DFT results

[r2SCAN] YCrFeCoC (Pmmm): magnetic moment = 0.78 Bohr magnetons per atom
[PBEsol] TiCo6Al6 (Immm): magnetic moment = 0.21 Bohr magnetons per atom
[MS1] CePd2Zn3 (P6/mmm): magnetic moment = 0.21 Bohr magnetons per atom
[OFR2] BaIrPtO6 (P312), biaxially strained by -0.5% in the (0001) plane: magnetic moment = 0.31 Bohr magnetons per atom
[optB88-vdW] V2CoNiSi2 (P-4m2), biaxially strained by +0.5% in the (001) plane (remark: doubtful): magnetic moment = 0.11 Bohr magnetons per atom
[r2SCAN] RuNi2Pt2Pd (P4mm) (remark: doubtful): magnetic moment = 0.22 Bohr magnetons per atom
[PBEsol] Zr2Ti2Fe2As3 (Imm2): magnetic moment = 0.27 Bohr magnetons per atom
[HSE06] CoNi3 (I4/mmm): magnetic moment = 1.09 Bohr magnetons per atom; vs experiment: CoNi3 (Fm-3m): saturation moment per atom 0.9 μB (extrapolated to 0 K and infinite field, magnetic induction)
[HSE06] Ca2LuRuO6 (C2/m): magnetic moment = 0.30 Bohr magnetons per atom
[PBEsol] Fe2Co3 (R-3m): magnetic moment = 2.07 Bohr magnetons per atom
[r2SCAN] CrMn2Ir3 (Amm2), on the lattice of CrIr3Ru2: magnetic moment = 1.52 Bohr magnetons per atom
[vdW-DF-C09] C12H20CoN2O12 (C2/m), at p = 1.5 GPa: magnetic moment = 0.06 Bohr magnetons per atom
[rVV10] HfVS2Se2 (P-3m1), in the HfTaS2Se2 lattice: magnetic moment = 0.17 Bohr magnetons per atom
[LDA (VWN)] PtNi6Ge (P-6m2), FM state: magnetic moment = 0.11 Bohr magnetons per atom
[r2SCAN] Mn3Se4 (P63/m), spins ferromagnetic: magnetic moment = 1.86 Bohr magnetons per atom
[PBEsol] La2CoPt3Ge4 (P-4m2), AFM stacking of FM (100) layers: magnetic moment = 0.00 Bohr magnetons per atom
[rVV10] MnBr2Cl (Ama2): magnetic moment = 1.00 Bohr magnetons per atom
[LDA] Cd3Y4Fe2 (P2/m): magnetic moment = 0.28 Bohr magnetons per atom
[r2SCAN] MoRu4Co3 (Cmm2), at p = 1.5 GPa: magnetic moment = 0.48 Bohr magnetons per atom
[PBEsol] UPtSn (P-62m), ε_[1-100] = +1.5%, uniaxial: magnetic moment = 0.91 Bohr magnetons per atom
[AM05] Rh5Fe (P4/mmm): magnetic moment = 0.00 Bohr magnetons per atom
[r2SCAN] Co3Ni3Cu (Cm): magnetic moment = 1.08 Bohr magnetons per atom
[PBEsol] VMoF6 (P4/mmm), ordered P4/mmm structure with 67% unlike-atom pairs (remark: doubtful): magnetic moment = 0.62 Bohr magnetons per atom
[LDA] FeCuSi (Cmcm), at 16 GPa: magnetic moment = 0.00 Bohr magnetons per atom